First-principles data

According to DFT (PBEsol), the band of the rock of CH3 bonded to Si (mixed with the antisymmetric Si-C stretch of CH3 bonded to Si; the 2nd highest in wavenumber of 3 such; 2 modes per cell) at the reacting site after the step N-H* + SiMe2(NMe2)2 → N-SiMe2(NMe2)* + HNMe2 on (0001) surface of β-Si3N4 bearing 6.0 NH2 and 6.0 NH per square nanometer (simulation cell of 1.5 nm²) (remark: such values missed their lab check in r2SCAN+rVV10; the product may have lower forms) has an intensity-weighted band center in the harmonic approximation of 760 cm⁻¹.